DFT results

Ba8As3Te3(21-31) surface (R3); RPBE; N adsorption energy (RPBE): -0.01 eV
TaWB2 (C2/m); RPBE (remark: −1.33 eV and −0.90 eV on other faces); N adsorption energy (RPBE): -1.14 eV
TaW3B4 (Cm); RPBE; N adsorption energy (RPBE): -0.94 eV
BeAl4As4Te (Imm2), slab: large; RPBE; N adsorption energy (RPBE): 0.82 eV
Sc2MgMn2Ni2Cu2Sb5(0001) surface (R3m); RPBE; N adsorption energy (RPBE): 0.43 eV
Sm2Ru2Sn(11-1) surface (C2/c); RPBE; N adsorption energy (RPBE): -0.73 eV
alpha-WB (I41/amd), (112) surface; RPBE; N adsorption energy (RPBE): -0.52 eV
La2RuPtAl2(011) surface (Pmc21); RPBE; N adsorption energy (RPBE): -0.99 eV